Ag2HPS4 (space group P1), arsenic dopant on a phosphorus site, 1 out of 4 | HSE06 hybrid DFT | calculated largest energy gap near the Fermi level 2.395 eV | calculated HOMO-LUMO gap 2.395 eV